Sc4PS4 (I4/m), neutral vacant P site, 36-site supercell; HSE06; density of states within about 0.4 eV of the Fermi level: 0.351 states/eV per atom